DFT results

| Compound | System | Method | Remark | Average Bader charge per cation in cation layer 7 from the P+ surface [e] | Average Bader charge per cation in cation layer 8 from the P+ surface [e] |
|---|---|---|---|---|---|
| a free-standing (111) film of 8 cation layers cut from polar orthorhombic (Pca21) ZrO2 | polar axis c, with 1 × (OH⁻ added on the positive face and H⁺ added on the negative face) per 46 Å² cell | r2SCAN+rVV10 | not checked against measurements | 2.68 | 2.66 |
| polar o-phase (Pca21) Hf₀.₅Zr₀.₅O₂ (101) film with 8 layers of metal ions and vacuum on both sides | polar axis c, Hf and Zr in alternate planes, at +3% biaxial strain, with 1 × (OH⁻ added on the positive face and H⁺ added on the negative face) per 39 Å² cell | r2SCAN+rVV10 | not checked against measurements | 2.67 | 2.59 |